DFT-r2SCAN predicts that AgF$_6$Sr$_2$ (#64) (at 300 K) has a lattice thermal conductivity within one 100 nm grain (a) of 2.0 W/(m K), a lattice thermal conductivity within one 100 nm grain (b) of 2.4 W/(m K) and a lattice thermal conductivity within one 100 nm grain (c) of 2.2 W/(m K). r²SCAN+rVV10 gives Al$_2$EuSe$_4$ (#66) (at 600 K) a lattice thermal conductivity within one 100 nm grain (a) of 1.6 W/(m K), a lattice thermal conductivity within one 100 nm grain (b) of 0.78 W/(m K) and a lattice thermal conductivity within one 100 nm grain (c) of 0.70 W/(m K).